Computed values

At the r²SCAN level, IrLa<sub>2</sub>Y (Pnma) shows an average QTAIM atomic volume of La of 30.3 Å3, an average QTAIM atomic volume of Y of 24.8 Å3 and an average QTAIM atomic volume of Ir of 36.2 Å3. At the r²SCAN+rVV10 level, MoSSe (P-3m1) shows a hole effective mass in the ab plane of 0.80 m_0 and a hole effective mass along [001] of 3.0 m_0.